First-principles data

At the optB86b-vdW on r2SCAN geometries level, In diffusion by exchange with a vacancy in hexagonal molybdenum monocarbide (space group P-6m2) (Mo-site species + V_Mo pair, chemical-potential range cut off by elemental precipitation or spontaneous vacancies, stability against other compounds not imposed) (remark: the same calculation in r2SCAN missed its lab check; diffusion in real samples may be far faster) shows an activation energy of diffusion with equilibrium vacancies (Mo-rich) of 8.88 eV and an activation energy of diffusion with equilibrium vacancies (C-rich) of 8.43 eV.